Calculated properties

crystal & symmetry & functional & remark & result \\
\hline
AgRbSb$_4$Zn & #22 & r2SCAN+rVV10 & - & net spin moment 0.0 Bohr magnetons per atom \\
Cu$_2$Ge$_2$Sc & #139 & DFT (r2SCAN) & - & E$_f$ -0.4 eV atom⁻¹ \\
BeF$_4$Mg & #88 & DFT (r2SCAN) & - & net spin moment 0.0 Bohr magnetons per atom \\
bismuth nitride & #194 & DFT (r2SCAN) & - & net spin moment 0.0 Bohr magnetons per atom \\
copper(I) tetracyanoborate & #215 & r2SCAN+rVV10 & without LO-TO splitting & ω$_{max}$(Γ) 2317 cm^-1 \\
KO$_8$P$_2$Ta & #148 & hybrid DFT (HSE06) & - & calculated smallest valence-to-conduction band separation at the same k-point 5.50 eV \\
α-ThSi2-type lanthanum digermanide & #141 & r2SCAN+rVV10 & - & degree of current spin polarization (negative when minority-spin dominated) 0.0 %; r.m.s. velocity on the Fermi surface 6.74 10⁵ m/s; minimum directional plasma frequency 4.05 eV; resistivity × mean free path (ρλ) 18.4 10⁻¹⁶ Ω m²; best-axis resistivity scaling figure of merit ρ$_0$ × λ 15.7 10⁻¹⁶ Ω m²; (ρλ)_max (worst axis) 20.1 10⁻¹⁶ Ω m² \\
Li3Pd2Pt & P-3m1 & DFT (r2SCAN) & - & phonon contribution to the resistivity at T = 300 K along the best-conducting axis 2.97 μΩ-cm; resistivity anisotropy ρ$_{max}$/ρ$_{min}$ 4.06; phonon-limited resistivity at 77 K from the Ziman formula (r2SCAN) 0.65 μΩ-cm; r2SCAN phonon-limited TCR at 300 K 0.365 % per K; Drude mean free time of electrons at 300 K from the r2SCAN functional 30.6 fs; intraband plasma energy at the r2SCAN level 6.35 eV \\
BNZn$_8$ & #156 & r2SCAN, from the optical spectrum & - & intraband plasma frequency 6.35 eV \\
BrF$_2$GeTl & #11 & an optimally tuned hybrid (PBE-based, with a spin-orbit correction) & - & calculated difference between the minimum direct gap and the fundamental gap with the optimally tuned hybrid functional 0.13 eV \\
cubic CaF$_6$Hf & - & DFT (r2SCAN) & - & r2SCAN electronic dielectric constant 1.88 \\
orthorhombic silicon phosphide & - & r2SCAN, of the electrons alone, at long wavelengths & - & birefringence Δn 0.536; RI 2.911 \\